Computed values

At the r²SCAN+SOC level, holes in the valence band of scheelite-type CaMoO4 in I41/a, #88 shows a thermoelectric power at 900 K and a carrier density of 1e+18 cm⁻³ of 850 uV/K, a thermoelectric power at 900 K and a carrier density of 1e+19 cm⁻³ of 652 uV/K, a thermoelectric power at 900 K and a carrier density of 1e+20 cm⁻³ of 453 uV/K and a thermoelectric power at 900 K and a carrier density of 1e+21 cm⁻³ of 256 uV/K.
At the HSE06+SOC level, holes in Zn2TiF8 in C2/m shows a thermoelectric power at 900 K and a carrier density of 1e+18 cm⁻³ of 854 uV/K, a thermoelectric power at 900 K and a carrier density of 1e+19 cm⁻³ of 655 uV/K, a thermoelectric power at 900 K and a carrier density of 1e+20 cm⁻³ of 457 uV/K and a thermoelectric power at 900 K and a carrier density of 1e+21 cm⁻³ of 257 uV/K.
At the r²SCAN+SOC level, mobile electrons in PtSiSb in Pbca, #61 (remark: The undoped crystal's own electrons and holes change the coefficient by 10 μV/K or more up to 10¹⁸ per cm³ at 300 K, up to 10²⁰ at 600 K and up to 10²⁰ at 900 K, and the second set's often at heavier doping and lower temperature too. Those values, of which some even have their sign reversed, hang on the gap, and on giving electrons and holes the same relaxation time. HSE06 gives these bands a gap of 0.40 eV) shows a thermoelectric power at 900 K and a carrier density of 1e+18 cm⁻³ of 109 uV/K, a thermoelectric power at 900 K and a carrier density of 1e+19 cm⁻³ of 81 uV/K, a thermoelectric power at 900 K and a carrier density of 1e+20 cm⁻³ of -129 uV/K and a thermoelectric power at 900 K and a carrier density of 1e+21 cm⁻³ of -122 uV/K.
At the HSE06+SOC level, holes in the valence band of SrS2O7 in P-1, #2 (remark: The holes are so heavy that they may hop rather than move in bands, which the calculation assumes) shows a thermoelectric power at 900 K and a carrier density of 1e+18 cm⁻³ of 851 uV/K, a thermoelectric power at 900 K and a carrier density of 1e+19 cm⁻³ of 652 uV/K, a thermoelectric power at 900 K and a carrier density of 1e+20 cm⁻³ of 454 uV/K and a thermoelectric power at 900 K and a carrier density of 1e+21 cm⁻³ of 254 uV/K.
According to r²SCAN+SOC, holes in the valence band of LiDyO2 in Pnma, #62 (remark: The holes are so heavy that they may hop rather than move in bands, which the calculation assumes) has a thermoelectric power at 900 K and a carrier density of 1e+18 cm⁻³ of 893 uV/K, a thermoelectric power at 900 K and a carrier density of 1e+19 cm⁻³ of 695 uV/K, a thermoelectric power at 900 K and a carrier density of 1e+20 cm⁻³ of 497 uV/K and a thermoelectric power at 900 K and a carrier density of 1e+21 cm⁻³ of 299 uV/K.
According to HSE06+SOC, holes in the valence band of Ba4TeSe3 in Pmmm, #47 has a thermoelectric power at 900 K and a carrier density of 1e+18 cm⁻³ of 686 uV/K, a thermoelectric power at 900 K and a carrier density of 1e+19 cm⁻³ of 489 uV/K, a thermoelectric power at 900 K and a carrier density of 1e+20 cm⁻³ of 296 uV/K and a thermoelectric power at 900 K and a carrier density of 1e+21 cm⁻³ of 127 uV/K.
At the HSE06+SOC level, holes in BaSr3O4 in Cmmm shows a thermoelectric power at 900 K and a carrier density of 1e+18 cm⁻³ of 858 uV/K, a thermoelectric power at 900 K and a carrier density of 1e+19 cm⁻³ of 660 uV/K, a thermoelectric power at 900 K and a carrier density of 1e+20 cm⁻³ of 462 uV/K and a thermoelectric power at 900 K and a carrier density of 1e+21 cm⁻³ of 270 uV/K.
At the r²SCAN+SOC level, holes in the valence band of Pt5GaP in P4/mmm, #123 (remark: The undoped crystal's own electrons and holes change the coefficient by 10 μV/K or more up to 10²⁰ per cm³ at 300 K, up to 10²¹ at 600 K and up to 10²¹ at 900 K, and the second set's often at heavier doping and lower temperature too. Those values, of which some even have their sign reversed, hang on the overlap, and on giving electrons and holes the same relaxation time. r2SCAN can close a real gap. HSE06 gives these bands no gap) shows a thermoelectric power at 900 K and a carrier density of 1e+18 cm⁻³ of -3 uV/K, a thermoelectric power at 900 K and a carrier density of 1e+19 cm⁻³ of -3 uV/K, a thermoelectric power at 900 K and a carrier density of 1e+20 cm⁻³ of -2 uV/K and a thermoelectric power at 900 K and a carrier density of 1e+21 cm⁻³ of 7 uV/K.
According to r²SCAN+SOC, holes in the valence band of BaZnOTe in P63mc, #186 has a thermoelectric power at 900 K and a carrier density of 1e+18 cm⁻³ of 586 uV/K, a thermoelectric power at 900 K and a carrier density of 1e+19 cm⁻³ of 389 uV/K, a thermoelectric power at 900 K and a carrier density of 1e+20 cm⁻³ of 201 uV/K and a thermoelectric power at 900 K and a carrier density of 1e+21 cm⁻³ of 78 uV/K.
According to r²SCAN+SOC, mobile electrons in Ba2YGaS5 in P-1, #2 has a thermoelectric power at 900 K and a carrier density of 1e+18 cm⁻³ of -584 uV/K, a thermoelectric power at 900 K and a carrier density of 1e+19 cm⁻³ of -386 uV/K, a thermoelectric power at 900 K and a carrier density of 1e+20 cm⁻³ of -197 uV/K and a thermoelectric power at 900 K and a carrier density of 1e+21 cm⁻³ of -47 uV/K.
According to r²SCAN+SOC, holes in the valence band of AgTaS3 in Cmcm, #63 (remark: The undoped crystal's own electrons and holes change the coefficient by 10 μV/K or more up to 10¹⁹ per cm³ at 300 K, up to 10²⁰ at 600 K and up to 10²⁰ at 900 K, and the second set's often at heavier doping and lower temperature too. Those values hang on the gap, and on giving electrons and holes the same relaxation time. r2SCAN usually makes a gap too narrow. HSE06 gives these bands a gap of 0.41 eV) has a thermoelectric power at 900 K and a carrier density of 1e+18 cm⁻³ of 29 uV/K, a thermoelectric power at 900 K and a carrier density of 1e+19 cm⁻³ of 44 uV/K, a thermoelectric power at 900 K and a carrier density of 1e+20 cm⁻³ of 127 uV/K and a thermoelectric power at 900 K and a carrier density of 1e+21 cm⁻³ of 74 uV/K.
At the HSE06+SOC level, mobile electrons in NH4BPO4F in P213, #198 shows a thermoelectric power at 900 K and a carrier density of 1e+18 cm⁻³ of -563 uV/K, a thermoelectric power at 900 K and a carrier density of 1e+19 cm⁻³ of -366 uV/K and a thermoelectric power at 900 K and a carrier density of 1e+20 cm⁻³ of -180 uV/K.